Task: estimate the hybrid DFT (HSE06) result for MgCdZnHgSe4 in Pm (2 + 2 superlattice).
Answer: heat of formation -0.8 eV/atom